Calculations on Sc4Pd3Au (Pm, monoclinic) with MACE-MPA-0 (machine-learned potential) (remark: without LO-TO splitting) yield a top zone-centre optical mode of 216 cm^-1.